DFT results

We ran PBEsol on 3C-SiC [F-43m] and found that its C self-force constant (same in all directions) is 24.3 eV/Å².

We ran r2SCAN on carbon incorporated on the gallium sublattice in GaSb (net charge +1 e) and found that its C self-force constant (same in all directions) is 8.7 eV/Å².

When carbon incorporated on the arsenic sublattice in GaAs (net charge -1 e) is calculated with PBEsol, the C self-force constant (same in all directions) is 14.0 eV/Å².

We ran r2SCAN on carbon incorporated on the aluminum sublattice in B3 AlP (net charge +1 e) and found that its C self-force constant (same in all directions) is 12.5 eV/Å².

We ran HSE06 on C on Sn's site in rutile SnO2 [P42/mnm] (neutral, C relaxed off the site, like an interstitial beside a vacancy) and found that its minimum principal value of the onsite force-constant tensor Φ_ii of the carbon atom is 23.3 eV/Å², its on-site force constant of C along the intermediate principal axis is 65.4 eV/Å² and its on-site spring constant k_max of carbon in the direction of greatest stiffness is 72.0 eV/Å².